First-principles data

BaAg2GeTe4 (I222); r2SCAN+rVV10; G-modulus: 12 GPa; Young's modulus E: 33 GPa
NiTh$_{4}$Ge$_{8}$ (Pmm2); DFT (r2SCAN); calculated band gap: 0.00 eV
cubic perovskite PaKO$_{3}$; DFT (r2SCAN); calculated band gap: 3.43 eV
Pd$_{8}$Co (I4/mmm); PBEsol+DMFT at 600 K with a fixed double counting; spectral weight on magnetic ions normalised to the total at the poorer edge of the DMFT energy gap, assigned 0 if there is no gap or a broad band sets it: 0.00 %
ZnMg$_{2}$S$_{3}$ (Cmc2$_{1}$); r2SCAN+rVV10; formation energy per atom: -1.41 eV per atom
Al$_{3}$FeTc$_{2}$(103) surface (Pmmm); DFT (r2SCAN); surface energy σ: 1.88 J m⁻²
HgDy$_{4}$S$_{2}$(023) surface (Cmcm); DFT (r2SCAN); surface energy σ: 1.04 J m⁻²
AlCa$_{3}$Sb$_{3}$(102) surface (Pnma); DFT (r2SCAN); surface energy σ: 0.61 J m⁻²
Al$_{3}$Zr$_{5}$N(21-32) surface (P6$_{3}$/mcm); DFT (LDA); surface energy σ: 2.08 J m⁻²
BaTl$_{2}$Te$_{2}$ (P-3m1); r2SCAN+rVV10; bulk modulus K: 21 GPa
Cr$_{3}$BO$_{6}$ (Pnma); hybrid DFT (HSE06); calculated band gap: 4.20 eV
ordered In$_{0.5}$GaAl$_{0.5}$O$_{3}$ (C2/c); the RPA on the bulk modulus (on r2SCAN's orbitals); RPA bulk modulus: 185.5 GPa
BaKP (P-62m); DFT (r2SCAN); bulk modulus K: 30 GPa
MgCuAs (F-43m), (331) surface; DFT (r2SCAN); surface energy σ: 0.87 J m⁻²
Fe3Pt (Fm-3m); DFT (r2SCAN); ρ$_{calc}$: 11.59 g cm⁻³; formation energy with respect to competing phases: 26 meV/atom; atomisation energy per atom: 5.10 eV per atom; total DOS at the Fermi energy: 0.58 per eV per atom
SrBaSiO$_{4}$ (P-3m1); hybrid DFT (HSE06); calculated min. direct gap: 6.00 eV